The (001) surface of WV (Fd$\bar{3}$m, cubic) (12.2 Å thick film) was studied in DFT (PBEsol), where its DOS within ~0.2 eV of E$_{F}$ equals 1.008 states/eV per atom, its spin polarization around the Fermi energy equals 25.84 % and its highest spin moment of any atom equals 1.538 Bohr magnetons.

AuScSi (P$\bar{6}$m2, hexagonal) was studied in DFT (PBEsol), where its DOS within ~0.2 eV of E$_{F}$ equals 0.376 states/eV per atom.

AlFeCrW (F$\bar{4}$3m, cubic) was studied in OFR2, where its DOS within ~0.2 eV of E$_{F}$ equals 0.817 states/eV per atom, its Fermi velocity averaged over the Fermi surface equals 2.005 10⁵ m/s, its spin polarization around the Fermi energy equals -88.77 % and its highest spin moment of any atom equals 0.799 Bohr magnetons.

A (110) thin film of AlCo$_{2}$Ru (t ≈ 8 Å, outermost Al atoms replaced with Ga) was studied in DFT (PBEsol), where its DOS within ~0.2 eV of E$_{F}$ equals 0.845 states/eV per atom, its spin polarization around the Fermi energy equals -17.68 % and its highest spin moment of any atom equals 1.488 Bohr magnetons.

The (010) surface of IrYGe (Pnma, orthorhombic) (8.5 Å thick film) was studied in DFT-LDA, where its DOS within ~0.2 eV of E$_{F}$ equals 0.544 states/eV per atom.

The (010) surface of Al$_{3}$Ag$_{3}$Co$_{2}$ (Cm, monoclinic) (7.2 Å thick film) was studied in HSE03, where its DOS within ~0.2 eV of E$_{F}$ equals 0.290 states/eV per atom, its spin polarization around the Fermi energy equals -2.66 % and its highest spin moment of any atom equals 1.994 Bohr magnetons.

Within TM, a (110) thin film of BiFr$_{3}$ (~10 Å thick) (remark: doubtful) is found to have a DOS within ~0.2 eV of E$_{F}$ of 0.667 states/eV per atom.

The (010) surface of Cu$_{5}$PdY$_{6}$ (Cmmm, orthorhombic) (7.3 Å thick film) was studied in r2SCAN+SOC, where its DOS within ~0.2 eV of E$_{F}$ equals 0.821 states/eV per atom.

a UNi₂P₂(100) slab (I4/mmm) (3.7 Å film) was studied in DFT (PBEsol), where its DOS within ~0.2 eV of E$_{F}$ equals 1.685 states/eV per atom, its spin polarization around the Fermi energy equals 52.99 % and its highest spin moment of any atom equals 1.998 Bohr magnetons.

Within v2-sregTM, the (110) surface of Ca2AgIn (Fm-3m) (7.9 Å film) is found to have a DOS within ~0.2 eV of E$_{F}$ of 0.752 states/eV per atom.

Within BLYP, the (100) surface of Zn$_{5}$Pd$_{2}$Ir (I4/mmm, tetragonal) (9.7 Å thick film) (remark: doubtful) is found to have a DOS within ~0.2 eV of E$_{F}$ of 0.389 states/eV per atom.

Within optB86b-vdW, the (001) surface of RuMgO$_{4}$ (P2/c, monoclinic) (7.6 Å thick film) is found to have a DOS within ~0.2 eV of E$_{F}$ of 0.612 states/eV per atom.

The (001) surface of Ru$_{6}$ZrSc$_{5}$ (Immm, orthorhombic) (13.5 Å thick film) was studied in r2SCAN meta-GGA, where its DOS within ~0.2 eV of E$_{F}$ equals 0.581 states/eV per atom.

Within r2SCAN meta-GGA, the (110) surface of CoMoTaTi (F$\bar{4}$3m, cubic) (4.3 Å thick film) (remark: doubtful) is found to have a DOS within ~0.2 eV of E$_{F}$ of 0.811 states/eV per atom.

CoPt5Ni4 (P4/mmm) was studied in AM05, where its DOS within ~0.2 eV of E$_{F}$ equals 1.426 states/eV per atom, its spin polarization around the Fermi energy equals -48.48 % and its highest spin moment of any atom equals 1.881 Bohr magnetons.

Within BEEF-vdW, the (10$\bar{1}$0) surface of Os$_{2}$B$_{3}$ (P6$_{3}$/mmc, hexagonal) (7.6 Å thick film) is found to have a DOS within ~0.2 eV of E$_{F}$ of 0.346 states/eV per atom.

Within r2SCAN meta-GGA, TaAl (I41/amd) is found to have a DOS within ~0.2 eV of E$_{F}$ of 0.523 states/eV per atom and a Fermi velocity averaged over the Fermi surface of 5.342 10⁵ m/s.

Sc$_{2}$Se (P6$_{3}$/mmc, hexagonal) was studied in HSE06 hybrid DFT, where its DOS within ~0.2 eV of E$_{F}$ equals 1.304 states/eV per atom.

The (10$\bar{1}$0) surface of Zn$_{2}$CuY$_{3}$Mg$_{3}$ (P$\bar{6}$2m, hexagonal) (6.4 Å thick film) was studied in r2SCAN meta-GGA, where its DOS within ~0.2 eV of E$_{F}$ equals 1.032 states/eV per atom.

Within r2SCAN+rVV10, Sn$_{2}$Ni$_{3}$Zr$_{2}$ (R3m, rhombohedral) is found to have a DOS within ~0.2 eV of E$_{F}$ of 0.443 states/eV per atom.

The (11$\bar{2}$0) surface of hexagonal TaB$_{2}$ (9.3 Å thick film) was studied in DFT (PBEsol), where its DOS within ~0.2 eV of E$_{F}$ equals 0.303 states/eV per atom.

Within DFT (PBEsol), the (110) surface of CuRuMo$_{2}$ (P4mm, tetragonal) (4.5 Å thick film) (remark: doubtful) is found to have a DOS within ~0.2 eV of E$_{F}$ of 0.856 states/eV per atom.

The (110) surface of Ba2LaAu (P4mm) (8.3 Å film) was studied in HSE06 hybrid DFT, where its DOS within ~0.2 eV of E$_{F}$ equals 1.122 states/eV per atom.

Within r2SCAN meta-GGA, the (11$\bar{2}$0) surface of Ni$_{2}$LaBaAs$_{2}$ (P$\bar{3}$m1, trigonal) (4.1 Å thick film) is found to have a DOS within ~0.2 eV of E$_{F}$ of 0.880 states/eV per atom.